Simulation summary

1. bare Mo(110), reaction Si(NCO)4 → Si(NCO)3* + NCO* at a full inhibitor layer of butanethiol (bound by BuSH → C4H9S* + ½ H2; 5.9 per nm²), less one molecule per cell,, 1.54 nm² cell, gas at 10 Pa: transition-state theory on r2SCAN+rVV10 (remark: not checked against measurements; from a constrained structure, not a true saddle; the inhibitors move aside, over an unknown barrier; the top may be a constrained point on the way into the layer; with estimated vibrations) Arrhenius E<sub>a</sub> of the reaction from the adsorbed state at 250 °C 1.25 eV, log10(A / s⁻¹) for the reaction from the adsorbed state at 250 °C 12.1, log10 k<sub>fwd</sub> (k<sub>fwd</sub> in s⁻¹, adsorbed reactant) at 250 °C 0.0, log10 of the reverse rate constant in s⁻¹ at 250 °C -2.6, log10 of the site-normalised forward rate (s⁻¹) at 250 °C, reverse step neglected -9.9
2. a-HfO<sub>2</sub> (6.7 OH/nm²), reaction Hf(NO3)4 → Hf(NO3)3* + NO3* at a full inhibitor layer of (dimethylamino)trimethylsilane (bound by SiMe3(NMe2) + H* → SiC3H9* + C2H7N; 2.5 per nm²), less one molecule per cell,, A = 1.19 nm², P = 10 Pa: transition-state theory on rev-vdW-DF2//r2SCAN+rVV10 (remark: not checked against measurements; one patch of a glass that a learned potential made; with estimated vibrations) Arrhenius E<sub>a</sub> of the reaction from the adsorbed state at 250 °C 0.30 eV, log10 k<sub>fwd</sub> (k<sub>fwd</sub> in s⁻¹, adsorbed reactant) at 250 °C 10.2, log10 of the reverse rate constant in s⁻¹ at 250 °C 9.1, log10 of the site-normalised forward rate (s⁻¹) at 250 °C, reverse step neglected 4.0
3. β-Si3N4(0001) with 6.0 Cl and 6.0 NH per nm², reaction Ru(dmbd)(CO)3 → Ru(dmbd)(CO)2* + CO (Ru(dmbd)(CO)3 = tricarbonyl(2,3-dimethylbutadiene)ruthenium), 1.50 nm² cell, gas at 10 Pa: transition-state theory on HSE06-D3(BJ)//r2SCAN+rVV10 (remark: r2SCAN+rVV10 missed its lab check on sticking probabilities) Arrhenius E<sub>a</sub> of the reaction from the adsorbed state at 250 °C 1.64 eV, log10 k<sub>fwd</sub> (k<sub>fwd</sub> in s⁻¹, adsorbed reactant) at 250 °C -2.2, log10 of the reverse rate constant in s⁻¹ at 250 °C 10.3, log10 γ (γ = reaction probability per collision) at 250 °C -16.0
4. Ru(0001), with a quarter layer of O in hcp hollows (2×2), reaction O-[C3H9Si]* + Hf(NMe2)4 → O-Hf(NMe2)3* + [C3H9Si]NMe2 (Hf(NMe2)4 = tetrakis(dimethylamido)hafnium) at a full inhibitor layer of (dimethylamino)trimethylsilane (bound by SiMe3(NMe2) → SiC3H9* + C2H6N*; 1.1 per nm²), 1.76 nm² cell, gas at 10 Pa: transition-state theory on rev-vdW-DF2//r2SCAN+rVV10 (remark: not checked against measurements; a higher saddle may lie on the way; an unconfirmed saddle; with estimated vibrations) Arrhenius E<sub>a</sub> of the reaction from the adsorbed state at 250 °C 0.83 eV, log10 k<sub>fwd</sub> (k<sub>fwd</sub> in s⁻¹, adsorbed reactant) at 250 °C 1.7, log10 of the reverse rate constant in s⁻¹ at 250 °C -4.5, log10 γ (γ = reaction probability per collision) at 250 °C -10.3
5. bare Pt(111) surface, reaction [C6H7N]* + Ru(tmm)(CO)3 → [C6H7N]Ru(tmm)(CO)2* + CO (Ru(tmm)(CO)3 = tricarbonyl(trimethylenemethane)ruthenium) at a full inhibitor layer of aniline (bound by aniline → aniline*; 1.8 per nm²), A = 1.67 nm², P = 10 Pa: transition-state theory on r2SCAN+rVV10 (remark: not checked against measurements; a spectator ligand has slipped on or left its metal; an unconfirmed saddle; with estimated vibrations) Arrhenius E<sub>a</sub> of the reaction from the adsorbed state at 250 °C 0.29 eV, log10(A / s⁻¹) for the reaction from the adsorbed state at 250 °C 11.8, log10 k<sub>fwd</sub> (k<sub>fwd</sub> in s⁻¹, adsorbed reactant) at 250 °C 8.9, log10 of the site-normalised forward rate (s⁻¹) at 250 °C, reverse step neglected 1.8
6. methylated amorphous SiO<sub>2</sub> with 2.8 × 10¹⁴ Si-CH<sub>3</sub>/cm² and 1.4 × 10¹⁴ OH/cm² (SiOCH model), reaction C4H11O3Si* + H2 → Si(nBu)(OH)3 + H* at a full inhibitor layer of butyltrihydroxysilane (bound by Si(nBu)(OH)3 → SiC4H11O3* + H*; 2.8 per nm²), A = 1.45 nm², P = 10 Pa: transition-state theory on optB88-vdW//r2SCAN+rVV10 (remark: r2SCAN+rVV10 missed its lab check on layers' densities and losses; one patch of a glass that a learned potential made; the slab may have a lower form) Arrhenius E<sub>a</sub> of the reaction from the adsorbed state at 250 °C 2.63 eV, log10 k<sub>fwd</sub> (k<sub>fwd</sub> in s⁻¹, adsorbed reactant) at 250 °C -15.3, log10 of the reverse rate constant in s⁻¹ at 250 °C 2.0, Arrhenius activation energy for product desorption into the gas phase at 250 °C 0.98 eV, log10 of the rate coefficient for desorption of the gaseous product in s⁻¹ at 250 °C 9.1, log10 γ (γ = reaction probability per collision) at 250 °C -27.4
7. bare Cu(100), reaction [C6H6N]* + MoCl5 → Cl* + [C6H6N]MoCl4* at a full inhibitor layer of aniline (bound by aniline → C6H6N* + ½ H2; 3.9 per nm²), 1.01 nm² cell, gas at 10 Pa: transition-state theory on optB88-vdW//r2SCAN+rVV10 (remark: not checked against measurements; from a constrained structure, not a true saddle; the adsorbed precursor is ionized, so this holds only at about one per cell; the top may be a constrained point on the way into the layer; with estimated vibrations) Arrhenius E<sub>a</sub> of the reaction from the adsorbed state at 400 °C 2.08 eV, log10 k<sub>fwd</sub> (k<sub>fwd</sub> in s⁻¹, adsorbed reactant) at 400 °C -2.7
8. Si<sub>0.5</sub>Ge<sub>0.5</sub>(100)-(2×1):H (1 H per dimer atom), reaction Ge-H* + MoCl5 → Ge-MoCl4* + HCl, A = 1.22 nm², P = 10 Pa: transition-state theory on optB88-vdW//r2SCAN+rVV10 (remark: r2SCAN+rVV10 missed its lab check on sticking probabilities; one random arrangement of the alloy) Arrhenius E<sub>a</sub> of the reaction from the adsorbed state at 250 °C 0.56 eV, log10 k<sub>fwd</sub> (k<sub>fwd</sub> in s⁻¹, adsorbed reactant) at 250 °C 7.0, log10 of the reverse rate constant in s⁻¹ at 250 °C 8.8, log10 γ (γ = reaction probability per collision) at 250 °C -1.1
9. bare TiN(100), reaction ZrCp(NMe2)3 → Zr(C5H5)(NMe2)2* + NMe2* (ZrCp(NMe2)3 = (cyclopentadienyl)tris(dimethylamido)zirconium) at a full inhibitor layer of butanethiol (bound by BuSH → C4H9S* + ½ H2; 5.6 per nm²), 1.78 nm² cell, gas at 10 Pa: transition-state theory on rev-vdW-DF2//r2SCAN+rVV10 (remark: not checked against measurements; a surface atom is drawn up, over an unknown barrier; from a constrained structure, not a true saddle; its electronic state is in doubt; the inhibitors move aside, over an unknown barrier; the reference layer relaxed to a lower form; with estimated vibrations) Arrhenius E<sub>a</sub> of the reaction from the adsorbed state at 250 °C 6.45 eV, log10 k<sub>fwd</sub> (k<sub>fwd</sub> in s⁻¹, adsorbed reactant) at 250 °C -54.1, log10 γ (γ = reaction probability per collision) at 250 °C -69.5
10. bare W(110) surface, reaction MoCl5 → MoCl4* + Cl* at a full inhibitor layer of pinacolborane (bound by HBpin → BC6H12O2* + ½ H2; 2.7 per nm²), less one molecule per cell,, A = 1.48 nm², P = 10 Pa: transition-state theory on r2SCAN+rVV10 (remark: not checked against measurements; from a constrained structure, not a true saddle; with estimated vibrations) Arrhenius E<sub>a</sub> of the reaction from the adsorbed state at 400 °C 0.61 eV, log10(A / s⁻¹) for the reaction from the adsorbed state at 400 °C 13.2, log10 k<sub>fwd</sub> (k<sub>fwd</sub> in s⁻¹, adsorbed reactant) at 400 °C 8.7, log10 γ (γ = reaction probability per collision) at 400 °C 0.0
11. GaN(0001) with three OH and one H<sub>2</sub>O per four surface Ga atoms, reaction O-H* + MoO2Cl2 → O-MoO2Cl* + HCl, A = 1.05 nm², P = 10 Pa: transition-state theory on HSE06-D3(BJ)//r2SCAN+rVV10 (remark: r2SCAN+rVV10 missed its lab check on sticking probabilities; a lower path may exist; includes a rearrangement of the surface; other bonds change too; the polar slab has an unscreened field; the slab has a lower form) Arrhenius E<sub>a</sub> of the reaction from the adsorbed state at 250 °C 0.98 eV, log10 k<sub>fwd</sub> (k<sub>fwd</sub> in s⁻¹, adsorbed reactant) at 250 °C 3.2
12. Si(100)-(2×1), with one NH2 and one H on each dimer, and every NH2 on the same side of the row, reaction Si-H* + RuO4 → Si-(RuO4·H)*, 1.18 nm² cell, gas at 10 Pa: transition-state theory on HSE06-D3(BJ)//r2SCAN+rVV10 (remark: r2SCAN+rVV10 missed its lab check on sticking probabilities; a lower path may exist; a lower, reacted state exists; an electron probably moves on adsorption; its electronic state is in doubt) Arrhenius E<sub>a</sub> of the reaction from the adsorbed state at 250 °C 0.12 eV, log10 k<sub>fwd</sub> (k<sub>fwd</sub> in s⁻¹, adsorbed reactant) at 250 °C 10.8